DFT results

hybrid DFT (HSE06) gives Ge on S's site in stibnite Sb2S3 (Pnma) (on the 4c site with 3 Sb neighbours at a mean 2.75 Å) a distance from the Ge atom to its nearest neighbour, Sb (charge -2) of 2.69 Å and a displacement of the Ge atom from the lattice site (charge -2) of 0.26 Å.